Task: estimate the r2SCAN+rVV10 result for a surface Hf atom (bonded to 4 O, and to 2 O of the adsorbate; 0.8 Å below the adsorbate-free surface's top heavy atom) beside reacted acetylacetone (enol) (split into C5H7O2 (on Hf) and H (on O)) on pristine monoclinic HfO$_2$(001) (coverage 0.95 per nm²) (remark: the surface is metastable, as it has a lower form; other products may be lower).
Answer: shortest Hf–O bond 1.92 Å, length of the longest hafnium–oxygen bond 2.19 Å, minimum Hf–O bond distance to the adsorbed species 2.14 Å and length of the longest hafnium–oxygen bond to the adsorbed species 2.20 Å